* Ag2PdAuBr6 [P1]: DFT-HSE06 largest unsigned sphere-projected magnetic moment among gold sites 0.36 μB, largest unsigned sphere-projected magnetic moment among bromine sites 0.12 μB
* CuTiF6 [I4/mmm, #139]: DFT-HSE06 largest unsigned sphere-projected magnetic moment among copper sites 0.86 μB
* NiPd2F9 [P321, #150]: DFT-HSE06 largest unsigned sphere-projected magnetic moment among nickel sites 1.76 μB, largest unsigned sphere-projected magnetic moment among palladium sites 0.33 μB
* FeAl2O4 [I41/amd, #141]: DFT-HSE06 largest unsigned sphere-projected magnetic moment among iron sites 3.32 μB
* CeTa3O9 [C2/m]: DFT-HSE06 largest unsigned sphere-projected magnetic moment among cerium sites 0.95 μB
* Cs2UCl5F [Cm, #8]: DFT-HSE06 largest unsigned sphere-projected magnetic moment among uranium sites 1.60 μB
* CeMnIrO6 [P-31c, #163]: DFT-HSE06 largest unsigned sphere-projected magnetic moment among manganese sites 4.08 μB, largest unsigned sphere-projected magnetic moment among iridium sites 1.03 μB, largest unsigned sphere-projected magnetic moment among oxygen sites 0.18 μB
* Na2CoPdO4 [P2/m]: DFT-HSE06 largest unsigned sphere-projected magnetic moment among palladium sites 0.53 μB, largest unsigned sphere-projected magnetic moment among oxygen sites 0.18 μB
* C10H18CuN6S2 [P-1]: DFT-HSE06 largest unsigned sphere-projected magnetic moment among copper sites 0.58 μB
* V2F7 [C2/c, #15]: DFT-HSE06 largest unsigned sphere-projected magnetic moment among vanadium sites 1.54 μB
* Rb3Ag2NiBr9 [P-3m1, #164]: DFT-HSE06 largest unsigned sphere-projected magnetic moment among nickel sites 1.56 μB
* YbMn(PO4)2 [P-1, #2]: DFT-HSE06 largest unsigned sphere-projected magnetic moment among manganese sites 3.29 μB, largest unsigned sphere-projected magnetic moment among ytterbium sites 0.98 μB